Computed values

crystal	system	functional	remark	quadrupole coupling C_Q of ¹⁷O [MHz]	field-gradient asymmetry η
amorphous phase of InGaZnO₄ (270 K/ps quench)	O atom (bonded to 2 Ga and 1 Zn; 2.55 Å from the defect) at an O vacancy holding one H (charge +1; as H on metal; the missing O was bonded to 2 In, 1 Ga and 1 Zn; nearest metals In at 2.0 Å, Zn at 2.2 Å, In at 2.8 Å, Ga at 3.3 Å and Ga at 3.5 Å)	DFT (r2SCAN)	such values missed their lab check; a learned potential made the glass; includes a lasting rearrangement of the glass	4.72	0.26